Task: estimate the PET-OMAD-S (machine-learned potential) result for Pd1 Pt3 (space group I4/mmm) ((001) biaxial strain, ε = +3%) (remark: without LO-TO splitting).
Answer: highest phonon wavenumber at q = 0 (without LO–TO splitting) 208 cm⁻¹